Simulation summary

Compound  Case  Method  Remark  Result
non-crystalline Ga-Zn oxide of metal composition Ga:Zn = 2:1  O atom (bonded to 2 Ga and 2 Zn at 1.86 to 2.33 Å), defect-free, melt-quenched sample 1  r2SCAN with semicore states  such values missed their lab check; a learned potential made the glass  quadrupole coupling C_Q of ¹⁷O -3.96 MHz
non-crystalline In-Zn oxide of metal composition In:Zn = 2:1  O atom (bonded to 2 In and 1 Zn; 3.57 Å from the defect) at an O vacancy holding one H (charge +1; as H on metal; the missing O was bonded to 4 In; nearest metals In at 2.1 Å, In at 2.2 Å, In at 2.6 Å, In at 3.0 Å and In at 3.5 Å)  LAK on r2SCAN geometries  such values missed their lab check; a learned potential made the glass  quadrupole coupling C_Q of ¹⁷O 4.87 MHz
non-crystalline In-Ga oxide of metal composition In:Ga = 2:1  O atom (bonded to 1 In and 3 Ga at 1.83 to 2.42 Å), defect-free, melt-quenched sample 1  r²SCAN  such values missed their lab check; a learned potential made the glass  quadrupole coupling C_Q of ¹⁷O -3.32 MHz; field-gradient asymmetry η 0.39
InGaZnO<sub>4</sub> in a low-density amorphous state at 4.75 g/cm³  O atom (neighbours Ga at 1.83 Å (which has 4 O), Zn at 2.03 Å (4 O), In at 2.08 Å (4 O); 2.61 Å from the defect) at interstitial H (charge -1; as H on metal; nearest metals Zn at 1.7 Å, In at 2.1 Å, Zn at 2.9 Å, In at 2.9 Å and Ga at 3.3 Å)  LAK on r2SCAN geometries  such values missed their lab check; a learned potential made the glass; usually not the lowest form at this charge  quadrupole coupling C_Q of ¹⁷O 4.97 MHz; field-gradient asymmetry η 0.39
amorphous mixed oxide of indium, gallium and zinc in the atomic proportions 1:4:1  O atom (bonded to 2 Ga and 1 Zn; 3.18 Å from the defect) at an O vacancy (charge +2; the missing O was bonded to 1 In and 2 Ga; nearest metals Ga at 2.4 Å, In at 2.5 Å, Ga at 2.9 Å, Ga at 2.9 Å and Ga at 3.3 Å)  HSE06 on r2SCAN geometries  such values missed their lab check; a learned potential made the glass  quadrupole coupling C_Q of ¹⁷O 6.11 MHz
amorphous mixed oxide of indium, gallium and zinc in the atomic proportions 4:2:3  O atom (bonded to 3 In; 2.53 Å from the defect) at interstitial H (charge +1; as a hydroxyl; nearest metals In at 2.6 Å, In at 2.6 Å, In at 2.7 Å, Ga at 2.8 Å and In at 3.0 Å)  LAK on r2SCAN geometries  such values missed their lab check; a learned potential made the glass  quadrupole coupling C_Q of ¹⁷O 5.34 MHz
amorphous mixed oxide of indium, gallium and zinc in the atomic proportions 1:1:4  O atom (bonded to 1 Ga and 3 Zn at 1.86 to 2.03 Å), defect-free, melt-quenched sample 3  LAK on r2SCAN geometries  such values missed their lab check; a learned potential made the glass  quadrupole coupling C_Q of ¹⁷O -2.55 MHz
amorphous mixed oxide of indium, gallium and zinc in the atomic proportions 2:3:1  O atom (bonded to 1 In and 2 Ga; 1.77 Å from the defect) at interstitial H (charge -1; as a hydroxyl; nearest metals Ga at 2.4 Å, In at 2.6 Å, Ga at 2.6 Å, In at 3.0 Å and Zn at 3.1 Å)  LAK on r2SCAN geometries  such values missed their lab check; a learned potential made the glass; metals trap two of the electrons, and in HSE06 such forms are almost never as stable as charge +1  quadrupole coupling C_Q of ¹⁷O -3.07 MHz